{"compound": "IrBa2O4", "space_group": "I4/mmm, no. 139", "system": "(100) surface, film thickness 4.0 Å", "method": "DFT-r2SCAN", "WF [eV]": 2.61}
{"compound": "AlNi6Mn", "space_group": "P4/mmm, no. 123", "method": "DFT-r2SCAN", "cell volume per atom [Å³/atom]": 11.1}
{"compound": "Sn2GeSi", "space_group": "I-42d", "system": "(110) surface, 4.3 Å film, hydrogen-capped", "method": "DFT-HSE06", "calculated minimum vertical band gap [eV]": 2.560}
{"compound": "Si7C5Ge2", "space_group": "Imm2, no. 44", "system": "neutral native Si interstitial, 28-atom cell, chemical potentials of the pure elements", "method": "MACE-MPA-0 (machine-learned potential)", "formation energy E_f [eV]": 2.63}
{"compound": "Ag5F4Br", "space_group": "I4/m, no. 87", "method": "PET-MAD-S 1.6 (machine-learned potential)", "remark": "without LO-TO splitting", "highest phonon wavenumber at q = 0 (without LO–TO splitting) [cm-1]": 281}
{"compound": "thortveitite-type In2Si2O7", "system": "Pb replacing In, 1 out of 6", "method": "vdW-DF2", "total spin moment ms of the cell [μB]": 0.992, "maximum local spin moment [μB]": 0.246}
{"compound": "GaMnCa2O5", "space_group": "Cm, no. 8", "system": "P replacing O (next to 1 Ga), 1 out of 20", "method": "DFT-PBEsol", "substitutional energy [eV]": 4.71}
{"compound": "AlSrSi2", "space_group": "P-3m1, no. 164", "system": "Sn replacing Al, doped with 25% tin", "method": "DFT-r2SCAN", "lattice parameter a [Å]": 4.175, "unit-cell edge length c [Å]": 12.48, "mean distance between the dopant and its 4 nearest neighbours [Å]": 2.600, "change in average atomic volume [%]": 2.917}
{"compound": "Mo", "system": "Sc on a lattice site, 1 out of 32", "method": "DFT-PBEsol", "remark": "doubtful", "density of states N(E) averaged over approximately EF ± 0.4 eV [states/eV per atom]": 0.599}
{"compound": "In6Ga12As3Bi2Sb13", "space_group": "Cm, no. 8", "system": "close dopant pair", "method": "PBEsol+D3(BJ)", "remark": "doubtful: it includes the strain energy of another functional's geometry", "energy of the pair relative to the two isolated defects [eV]": -0.054}
{"compound": "Pd5SnSe2", "space_group": "I4/mmm", "method": "rVV10", "density of states N(E) averaged over approximately EF ± 0.2 eV [states/eV per atom]": 0.455, "GH [GPa]": 30.31, "VRH Young's modulus [GPa]": 77.85, "C11 [GPa]": 117.5, "C12 [GPa]": 58.94, "C13 [GPa]": 42.17}
{"compound": "InBa4O", "space_group": "I41/a, no. 88", "system": "(001) surface, film thickness 9.0 Å", "method": "DFT-r2SCAN", "average distance from each atom to its closest neighbor [Å]": 2.697, "slab thickness between the outermost nuclei [Å]": 7.392, "shortest nearest-neighbor distance [Å]": 2.481}
{"compound": "Ti2ZnAl3", "space_group": "P63/mmc", "method": "PET-OMAD-S (machine-learned potential)", "GH [GPa]": 78.64, "VRH Young's modulus [GPa]": 191.1, "C11 [GPa]": 225.3, "C12 [GPa]": 46.84, "C13 [GPa]": 61.52, "C33 [GPa]": 214.8}
{"compound": "PtFe8", "space_group": "I4/mmm, no. 139", "method": "PET-OMat-S (machine-learned potential)", "remark": "without LO-TO splitting", "highest phonon wavenumber at q = 0 (without LO–TO splitting) [cm-1]": 317}
{"compound": "Cr2MnZnF8", "space_group": "C2/m", "system": "(100) surface, 6.8 Å film", "method": "r2SCAN+rVV10", "remark": "not the ground state", "E_vac − E_VBM [eV]": 3.14}
{"compound": "Zn3Hg2Ca2S7", "space_group": "Cm, no. 8", "method": "MACE-MPA-0 (machine-learned potential)", "compression modulus [GPa]": 48}
{"compound": "AlGa3N2P2", "space_group": "R3m, no. 160", "system": "(11-20) surface, film thickness 8.8 Å", "method": "DFT-PBEsol", "E_vac − E_VBM [eV]": 5.09}
{"compound": "B2 AlCo", "space_group": "Pm-3m, no. 221", "method": "SCAN", "density of states N(E) averaged over approximately EF ± 0.4 eV [states/eV per atom]": 0.461}
{"compound": "Ag5Se4", "space_group": "I4/m", "system": "Cu substituting for Ag (6-fold site), 1 in 15", "method": "DFT-PBEsol", "lattice parameter a [Å]": 10.04, "unit-cell edge length c [Å]": 4.243, "mean distance between the dopant and its 6 nearest neighbours [Å]": 2.577, "change in average atomic volume [%]": -1.679}
{"compound": "AuRu2Y3", "space_group": "P4/mmm, no. 123", "system": "(110) surface, film thickness 4.8 Å", "method": "DFT-r2SCAN", "surface energy σ [J m-2]": 1.27}
{"compound": "CsClF2", "space_group": "C2/m, no. 12", "system": "Br replacing Cl, 1 out of 8", "method": "TASK", "calculated maximum gap around the Fermi energy [eV]": 4.518, "calculated E_gap (HOMO-LUMO) [eV]": 4.518}
{"compound": "ordered MoSe1.5Te0.5", "system": "atomically thin sheet", "method": "DFT-HSE06", "remark": "doubtful", "E_vac − E_VBM [eV]": 5.80}
{"compound": "Ta2TiSi4Ge2", "space_group": "P1, no. 1", "method": "DFT-r2SCAN", "E_f [eV per atom]": -0.40}
{"compound": "rock-salt PbTe", "space_group": "Fm-3m", "system": "(110) surface, 6.8 Å film", "method": "DFT-r2SCAN", "remark": "doubtful: the gap is so narrow that the bands may be crossed or inverted", "calculated minimum vertical band gap [eV]": 0.425, "expt.": "bulk PbTe (rocksalt, Fm-3m): smallest direct gap 0.32 eV (300 K)"}
{"compound": "Ni2Si", "space_group": "P-62m, no. 189", "system": "As replacing Si (11-fold site), 1 out of 9", "method": "DFT-r2SCAN", "lattice parameter a [Å]": 6.308, "unit-cell edge length c [Å]": 2.845, "mean distance between the dopant and its 11 nearest neighbours [Å]": 2.511, "change in average atomic volume [%]": 1.812}
{"compound": "Bi2Sc2Sb2Te9", "space_group": "Cm, no. 8", "system": "atomically thin sheet, number of layers: 2", "method": "r2SCAN+D3(BJ)", "calculated minimum vertical band gap [eV]": 1.075}
{"compound": "Ir2RbCs3Cl2Br10", "space_group": "Pmm2, no. 25", "method": "PET-OMat-S (machine-learned potential)", "cell volume per atom [Å³/atom]": 35.6}
{"compound": "TiTaNiAu", "space_group": "P4mm", "system": "Co substituting for Ni, 1 in 8", "method": "DFT-HSE06", "density of states N(E) averaged over approximately EF ± 0.4 eV [states/eV per atom]": 0.383}
{"compound": "CdCoC2O6", "space_group": "R-3", "system": "S substituting for O, 1 in 24", "method": "DFT-r2SCAN", "total spin moment ms of the cell [μB]": 12, "maximum local spin moment [μB]": 2.671}
{"compound": "PbGe5Se6", "space_group": "P-62m, no. 189", "method": "DFT-r2SCAN", "density of states N(E) averaged over approximately EF ± 0.4 eV [states/eV per atom]": 0.141}
{"compound": "Zr3HfLi2N6", "space_group": "Cm, no. 8", "method": "DFT-r2SCAN", "mass per unit volume [g cm⁻³]": 6.474, "average distance from each atom to its closest neighbor [Å]": 2.186, "lattice parameter a [Å]": 16.48, "unit cell dimension b [Å]": 3.242, "unit-cell edge length c [Å]": 5.618, "angle β between the conventional lattice vectors a and c [degrees]": 109.9}
{"compound": "Pd9Y2La", "space_group": "P4/mmm, no. 123", "system": "neutral native Pd interstitial, cell size N_atoms = 24", "method": "DFT-PBEsol", "density of states N(E) averaged over approximately EF ± 0.4 eV [states/eV per atom]": 0.426}